Computed values

According to r2SCAN, recoil-free γ-ray resonance absorption by iridium-193 in Y2CoIrGa in Imm2 has a quadrupole splitting (Ir) of -4.34 mm/s, a field gradient Vzz (Ir) of -25.0 ×10²¹ V/m² and a field gradient's asymmetry (Ir) of 0.89.

At the r²SCAN+rVV10 shifted to the HSE06 gap level, Cs2RhO3 in Cmcm shows a direct absorption at 589 nm of 5.9 per μm.

At the r²SCAN+rVV10 with HSE06 band edges level, orthorhombic PtF4 (100) on a tetragonal PbClF (001) substrate (remark: this method missed its lab check) shows a conduction offset (film less substrate) of -1.80 eV.

At the r2SCAN level, a-Zr75N25 (remark: a learned potential made the glass) shows a Young's modulus of 117.133 GPa.

According to r2SCAN, Ti3ZnAl2 in Cmmm has a Neel temperature of 168 K, a Curie Weiss temperature of 236 K, a magnon bandwidth of 444 meV, a fastest magnon speed of 25 km/s and a slowest magnon speed of 8.7 km/s.

At the r2SCAN level, In3PO4 in P63 shows a rms displacement along one axis at 0 K (In) of 0.049 Å, a rms displacement along one axis at 0 K (P) of 0.046 Å and a rms displacement along one axis at 0 K (O) of 0.067 Å.

According to r2SCAN, CrIrGa2 in Fm-3m (remark: elastically unstable) has an elastic constant (C11) of 125 GPa.

According to r²SCAN with HSE06 band edges, V_O in silver zinc phosphate in P2_1/c (atomic position 4e: 0.35, 0.67, 0.12) (remark: further charges may be stable) has a transition level above valence band (+2/0) of 1.39 eV and a transition level below conduction band (+2/0) of 2.20 eV.

At the r²SCAN0 level, alpha-GeTe in R3m shows a bulk modulus of 32 GPa. In the lab, it shows a bulk modulus of 49.9 GPa.

At the HSE06 with spin–orbit coupling level, Ba2SrTe3 in P-3m1 shows a undoped conductivity over relaxation time (a, 900 K) of 3.1e-05 ×10¹⁸ per Ω m s and a undoped conductivity over relaxation time (c, 900 K) of 3e-05 ×10¹⁸ per Ω m s.

At the r2SCAN level, ordered Sr0.5Ca0.5CO3 in Pmc2_1 (absolute temperature 300 K) shows a lattice thermal conductivity (a) of 1.5 W/(m K), a lattice thermal conductivity (b) of 1.8 W/(m K) and a lattice thermal conductivity (c) of 2.0 W/(m K).

At the r2SCAN level, YbPd3 in Pm-3m shows a states at the Fermi level per eV per atom of its element (Yb 5d) of 0.42, a states at the Fermi level per eV per atom of its element (Yb 4f) of 4.21 and a states at the Fermi level per eV per atom of its element (Pd 4d) of 0.59.

At the HSE06 level, Ge_Se in Sc2GeSe4 in Fd-3m shows a transition level above valence band (+1/0) of 0.22 eV, a transition level below conduction band (+1/0) of 1.03 eV, a transition level above valence band (0/-1) of 0.67 eV, a transition level below conduction band (0/-1) of 0.57 eV, a transition level above valence band (-1/-2) of 0.81 eV and a transition level below conduction band (-1/-2) of 0.44 eV.

According to r2SCAN, Y2ScAu in Imm2 has a quadrupole coupling size (Au) of 204 MHz and a highest NQR line (Au) of 104 MHz.

According to HSE06 with spin–orbit coupling, Cu2AuSbS4 in I-42m has a undoped conductivity over relaxation time (a, 300 K) of 0.0020 ×10¹⁸ per Ω m s, a undoped conductivity over relaxation time (a, 600 K) of 0.13 ×10¹⁸ per Ω m s, a undoped conductivity over relaxation time (a, 900 K) of 0.69 ×10¹⁸ per Ω m s, a undoped conductivity over relaxation time (c, 300 K) of 0.0032 ×10¹⁸ per Ω m s, a undoped conductivity over relaxation time (c, 600 K) of 0.18 ×10¹⁸ per Ω m s and a undoped conductivity over relaxation time (c, 900 K) of 0.84 ×10¹⁸ per Ω m s.

At the r2SCAN level, ordered In0.25Ga0.75N in Cm shows a hole polaron mass of 1.5 m_e.

According to r2SCAN, Zr6VTe2 in P-62m (remark: With all its spins parallel, the crystal lies 47 meV per spin above this order in r2SCAN, which is far less than in the model. So its spins don't follow the model, and none of these values can be relied on) has a Neel temperature of 289 K, a mean field temperature of 394 K, a Curie Weiss temperature of -365 K and a magnon bandwidth of 127 meV.

According to PBEsol, SRO in R-3c has an electron phonon coupling lambda (carriers by spin, minority) of 0.46 and a transport electron phonon coupling (carriers by spin, minority) of 0.52.

According to r2SCAN, Sr2FeGeO6 in Fm-3m has a spin wave stiffness of 161 meV Å² and an exchange stiffness of 2.3 pJ/m.

According to r²SCAN with spin–orbit coupling, Cr2IrN in R3m has an orbital moments (spins along [1 0.50 0.07], Ir) of 0.002 μB and an orbital moments (spins along b, Ir) of 0.025 μB.

At the r2SCAN level, the 197Au Mössbauer spectrum of AuP2O6 in C2/c shows a quadrupole splitting (Au) of 1.57 mm/s, a field gradient Vzz (Au) of 14.7 ×10²¹ V/m² and a field gradient's asymmetry (Au) of 0.10.

According to r2SCAN, Y3AuIn3Ge2 in P-62m has a field gradient's asymmetry (Y) of 0.20, a field gradient Vzz (Au) of -7.20 ×10²¹ V/m², a field gradient's asymmetry (Au) of 0.00, a quadrupole coupling size (Au) of 95.2 MHz and a highest NQR line (Au) of 47.6 MHz.

According to HSE06 with spin–orbit coupling, Si0.5625Ge0.4375/Si0.90625Sn0.09375 on Si0.75Ge0.25(110) (remark: the electron barrier from the first layer into the second missed its lab check) has an electron barrier from the first layer into the second of -0.189 eV, a hole barrier from the first layer into the second of 0.114 eV and a calculated second layer's gap of 0.852 eV.

At the r2SCAN level, 6H-SiC (0001) contacted by TaIr shows an interface energy of 0.13 J/m².

At the r²SCAN with spin–orbit coupling level, Ta2NbFe8Al in P3m1 shows an orbital moments (spins along c, Nb) of -0.026 μB, an orbital moments (spins along c, Al) of -0.005 μB, an orbital moments (spins along a, Nb) of -0.028 μB and an orbital moments (spins along a, Al) of -0.006 μB.

At the r²SCAN+U level, CaCoSi4O10 in Ccce (at 300 K) shows a four phonon percent of heat carrying phonons scattering of 15 and a tunnelling percent of conductivity of 46.

At the r2SCAN level, PuAu2Zn3 in P6/mmm shows a field gradient Vzz (Au) of -12.9 ×10²¹ V/m², a field gradient's asymmetry (Au) of 0.00, a quadrupole coupling size (Au) of 171 MHz and a highest NQR line (Au) of 85.3 MHz.

According to r2SCAN, Sr2HfIrO6 in Fm-3m has a Curie temperature of 213 K, a mean field temperature of 316 K, a Curie Weiss temperature of 316 K and a magnon bandwidth of 236 meV.

At the r2SCAN level, the (20-1) surface of BiO2 in C2/c (ending in half a plane of Bi over 2 O, from the bulk band edges) shows a surface ionization energy of 5.48 eV.

At the r2SCAN level, recoil-free γ-ray resonance absorption by iridium-193 in YScIr in Pnma shows a quadrupole splitting (Ir) of -5.10 mm/s, a field gradient Vzz (Ir) of -33.0 ×10²¹ V/m² and a field gradient's asymmetry (Ir) of 0.12.

According to r²SCAN with spin–orbit coupling, electrons in Sc2GeO5 in C2/c has a highest power factor over relaxation time (300 K) of 5.1 ×10¹⁰ W/(m K² s) and a highest power factor over relaxation time (900 K) of 12 ×10¹⁰ W/(m K² s).

At the r2SCAN level, LaVSi in P4/nmm shows a quadrupole coupling size (V) of 1.32 MHz, a highest NQR line (V) of 0.282 MHz, a field gradient Vzz (Si) of 0.75 ×10²¹ V/m² and a field gradient's asymmetry (Si) of 0.18.